Computed values

reaction Ti(N(CH3)2)3(Cp)* → Ti(N(CH3)2)2(Cp)* + N(CH3)2* on Si-terminated C54-TiSi2(111) by optB88-vdW//rev-vdW-DF2 (remark: the same calculation in rev-vdW-DF2 missed its lab check) -> activation energy from the adsorbed reactant 0.76 eV, E_TS − E(gas-phase reactant) -0.62 eV
gas-phase protolysis Mo(CH2CHCH2)Cp(CO)2 + HCOOH → Mo(HCOO)Cp(CO)2 + CH3CHCH2 by r2SCAN-D4//ωB97X-D3(BJ) (remark: the same calculation in ωB97M-V missed its lab check on activation energies; a lower saddle may exist) -> activation enthalpy at 298 K relative to the separated reactants on the singlet surface 109.1 kJ/mol
H-terminated Ge(100)-(2×1) (one H per dimer atom), band of the Ge-N stretch of N bonded to two C and Ge (mixed with the skeletal bend at N bonded to two C and Ge; one mode per cell) at the reacting site after the step Ge-H* + SiMe3(NMe2) → Ge-NMe2* + SiHMe3, cell covering 1.3 square nanometres by r2SCAN+rVV10 (remark: the product may have lower forms) -> average length of the stretching bonds 1.862 Å, Cartesian spring constant between the bonded atoms along the internuclear axis 14.6 eV/Å², relative contribution of the named vibration to the band 52 %
amorphous In-Ga-O with In:Ga = 1:1, O atom (bonded to 2 In and 2 Ga; 3.54 Å from the defect) at an O vacancy (charge 0; the missing O was bonded to 3 In and 1 Ga; nearest metals Ga at 1.8 Å, In at 1.8 Å, In at 2.2 Å, In at 2.5 Å and Ga at 3.3 Å) by DFT-r2SCAN (remark: not checked against measurements; a learned potential made the glass; with the core hole its sign may differ) -> O 1s binding energy shift without final-state effects, relative to the O average in the defect-free film 0.27 eV, initial-state contribution to the O 1s binding energy shift, referenced to the same atom with no defect present 0.09 eV
InH(OH)(g) dissociating to InH(g) and OH(g) by PBE0-D3(BJ)//ωB97X-D3(BJ) (remark: not checked against measurements) -> bond dissociation energy at 0 K 2.40 eV
binding of neutral C2H5NO2 to [TaO(OH)3(H2O)2] in water yielding [TaO(C2H4NO2)(OH)2(H2O)] and 2 H2O, ligand, in any protonation state: glycinate by r2SCAN-D4/SMD//B3LYP-D4 with 12 explicit outer waters (remark: not checked against measurements, and ωB97M-V/SMD's mean absolute error on binding constants is 1.8 log units) -> log K_eq at 25 °C 1.9
amorphous-phase Ga2O3, Ga atom (with a share of the trapped electrons; neighbours O at 1.91, 1.95 and 2.01 Å; nearest metal Ga at 2.45 Å; 1.63 Å from the defect) at an O vacancy holding one H (charge -1; as H on metal; the missing O was bonded to 3 Ga; nearest metals Ga at 1.1 Å, Ga at 1.6 Å, Ga at 2.5 Å, Ga at 3.1 Å and Ga at 3.4 Å) by r2SCAN ΔSCF (remark: not checked against measurements; a learned potential made the glass; metals trap two of the electrons, and in HSE06 such forms are almost never as stable as charge +1; without the cell's charged background, about 0.2 eV higher per unit of positive charge) -> Ga 2p BE shift vs. mean Ga BE of the defect-free film -0.02 eV
one platinum atom on a free-standing graphene sheet with a double-vacancy defect by HSE06+rVV10 on r2SCAN+rVV10 geometries (remark: not checked against measurements; leaving the opening costs more) -> penetration barrier through the sheet from the landing site 0.08 eV